Simulation summary

Ti₂CuZn₃ (Pmm2) | DFT-r2SCAN | elastic modulus c11 196 GPa | elastic modulus c12 61.1 GPa | elastic modulus c13 63.8 GPa | elastic modulus c22 254 GPa | elastic modulus c23 74.1 GPa | elastic modulus c33 252 GPa
ScTiNi (Pnma) | DFT-r2SCAN | elastic modulus c44 60.6 GPa | elastic modulus c55 28.2 GPa | elastic modulus c66 56.3 GPa